Calculated properties

## bare monoclinic ZrO2(-111), ordered monolayer of the thiol C6HF5S (R-SH → RS* + H*, R = pentafluorophenyl, H* on a surface anion), 3.38 molecules per nm², 3 per cell
BEEF-vdW on rev-vdW-DF2 geometries results
remark: this kind of calculation missed its lab check; such changes were mostly too negative
change in work function on coating (the step in the vacuum level, with no band bending): 1.06 eV

## bare RuAl(110) surface, ordered monolayer of the sulfonic acid C10H5F17O3S (R-SO3H → RSO3* + ½ H2, R = 1H,1H,2H,2H-perfluorodecyl), 2.28 molecules/nm², 2 per cell
r2SCAN+rVV10 on rev-vdW-DF2 geometries results
remark: this kind of calculation missed its lab check; r2SCAN+rVV10's magnetism here may be an artefact; such changes were mostly too negative
change in work function on coating: -0.31 eV

## bare tetragonal SrTiO3(001), SrO-ended, ordered monolayer of the phosphonic acid C4H11O3P (R-PO(OH)2 → RPO3H* + H*, R = butyl, H* on a surface anion), 2.2 molecules/nm², 2 per cell
rev-vdW-DF2 results
remark: this kind of calculation missed its lab check; such changes were mostly too negative; protons moved, so the layer isn't quite the equation's product; includes a rearrangement of the surface
change in work function on coating (the step in the vacuum level, with no band bending): 1.87 eV

## clean rutile TiO₂(110) slab, ordered monolayer of the phosphonic acid C18H39O3P (R-PO(OH)2 → RPO3H* + H*, R = octadecyl, H* on a surface anion), 2.61 molecules/nm², 1 per cell
BEEF-vdW on rev-vdW-DF2 geometries results
remark: this kind of calculation missed its lab check; sensitive to the slab's thickness; such changes were mostly too negative
change in work function on coating (the step in the vacuum level, with no band bending): -1.11 eV